DFT results

At the DFT (PBEsol) level, a neutral potassium self-interstitial (K_i) in CdK4Br6 [R-3c] (44-atom cell) (remark: doubtful: the moment doesn't fit the electron count, so bands are partly filled on this k-mesh) shows a net μ_spin per cell of 0.750 Bohr magnetons and a maximum atom-resolved spin moment of 0.300 Bohr magnetons.

According to r2SCAN-L, a film with its surfaces parallel to the (001) planes of NiIr2 (about 12 Å thick ({110} on the underlying cubic axes)) has a workfunction of 4.60 eV.

According to DFT (PBEsol), a silver-on-platinum substitution (Ag_Pt) in Pt3V [P63/mmc] (1 in 18) (remark: doubtful: the cells may be in different spin or electronic states, so their differences needn't come from the stated change) has a density of states within about 0.4 eV of the Fermi energy of 0.993 states/eV per atom, an electron spin polarization in an energy window around EF of 1.51 %, a net μ_spin per cell of 0.399 Bohr magnetons and a maximum atom-resolved spin moment of 0.721 Bohr magnetons.

At the BEEF-vdW level, the (10-10) surface of Nb2PtAl3 [P63/mmc] (13.5 Å film) (remark: doubtful: it includes the strain energy of another functional's geometry) shows a surface energy γ of 2.11 J/m².

According to PET-OMat-S (machine-learned potential), Mn7AsP3 [P-6m2] has a heat of formation of -0.42 eV per atom.

According to DFT (r2SCAN), GaHf6P2(10-10) surface [P-62m] (18.5 Å film) has a calculated band-gap energy of 0.00 eV.

According to optB86b-vdW, a neutral rhodium vacancy defect (Vac_Rh) (site 2 of 3) in InRh4Sr2As3 [P-4m2] (30-atom cell) has a density of states within about 0.4 eV of the Fermi energy of 0.612 states/eV per atom.

According to DD-r2SCANH, a beryllium-on-germanium substitution (Be_Ge) (6-fold site) in gamma-germanium nitride (1 in 12) has a calculated maximum bandgap in the neighbourhood of the Fermi energy of 3.497 eV and a calculated HOMO-LUMO gap of 3.497 eV.

According to hybrid DFT (HSE06), a film with its surfaces parallel to the (010) planes of Sn2SrSe3 (about 11 Å thick (on the ordered crystal's own axes)) has a calculated band-gap energy of 1.24 eV.

According to r2SCAN+rVV10, a cadmium-on-palladium substitution (Cd_Pd) in PdTa [P4/nmm] (1 in 16) has a density of states within about 0.4 eV of the Fermi energy of 0.619 states/eV per atom.

At the PBEsol+U level, a selenium-on-nitrogen substitution (Se_N) in chalcopyrite-type CuPN2 (1 in 20) shows a net μ_spin per cell of 0.996 Bohr magnetons and a maximum atom-resolved spin moment of 0.176 Bohr magnetons.

According to DFT (r2SCAN), In3Al2AgSe8 [P-4] has a volume of 27.3 Å³ per atom.